{"compound": "YbLa2S4", "space_group": "I-42d, tetragonal", "method": "r2SCAN", "density of states effective mass for electrons [m0]": 1.1, "effective density of states at the conduction band edge at 300 K [cm⁻³]": 2.8e+19, "energy distance from the lowest conduction band to the next [eV]": 0.00, "energy spacing of the two uppermost valence bands [eV]": 0.00}
{"compound": "Fe2Ba3O8", "space_group": "C2/m, monoclinic", "method": "r2SCAN+U", "density of states effective mass for electrons [m0]": 3.1, "effective density of states at the conduction band edge at 300 K [cm⁻³]": 1.3e+20, "CB1–CB2 separation within the CBM spin channel [eV]": 0.40, "m_h [m0]": 2.1, "hole DOS mass m_dh [m0]": 2.4, "effective density of states for holes at T = 300 K [cm⁻³]": 9.1e+19}